Simulation summary

At the vdW-DF-cx level, Al substituting for Zn (site 3 of 3) in Zn3In2S6 (space group P3m1) (1 in 9) (remark: doubtful) shows a net spin magnetization integrated over the cell of 0.001 Bohr magnetons and a max. atomic spin moment ms of 0.000 Bohr magnetons.

At the PBE+D3 level, a neutral missing Al atom (site 3 of 4) in ordered In0.5Al0.5P (space group R3m, rhombohedral) (supercell size: 48 atoms) (remark: doubtful: the moment doesn't fit the electron count, so bands are partly filled on this k-mesh) shows a net spin magnetization integrated over the cell of 2.349 Bohr magnetons and a max. atomic spin moment ms of 0.544 Bohr magnetons.

According to vdW-DF-cx, an In substitutional on Pb in La2PbSnO6 (space group R-3, rhombohedral) (1/4 substitution) has a net spin magnetization integrated over the cell of 1 Bohr magnetons and a max. atomic spin moment ms of 0.356 Bohr magnetons.

At the LDA level, Bi substituting for Sb in CsMnSb (space group P4/nmm) (1 in 8) shows a net spin magnetization integrated over the cell of 0.000 Bohr magnetons and a max. atomic spin moment ms of 3.627 Bohr magnetons.

According to LDA, an As substitutional on S (site 1 of 2) in ZrSnS2Se2 (space group P3m1, trigonal) (As doping level: 12.5%) (remark: doubtful) has a net spin magnetization integrated over the cell of 0.012 Bohr magnetons and a max. atomic spin moment ms of 0.002 Bohr magnetons.

At the r2SCAN+D3(BJ) level, a neutral missing Ga atom in GaNbS2Se2 (space group Pm, monoclinic) (supercell size: 24 atoms) shows a net spin magnetization integrated over the cell of 0.999 Bohr magnetons and a max. atomic spin moment ms of 0.214 Bohr magnetons.

At the PBEsol level, a neutral missing Ga atom in GaBP2 (space group R3m, rhombohedral) (biaxially strained by +1% in the (0001) plane ({111} in cubic notation), cell of 28 atoms) (remark: doubtful) shows a net spin magnetization integrated over the cell of 0.000 Bohr magnetons and a max. atomic spin moment ms of 0.000 Bohr magnetons.

According to r2SCAN, an Al substitutional on C in minrecordite CaZnC2O6 (1/8 substitution) has a net spin magnetization integrated over the cell of 1 Bohr magnetons and a max. atomic spin moment ms of 0.161 Bohr magnetons.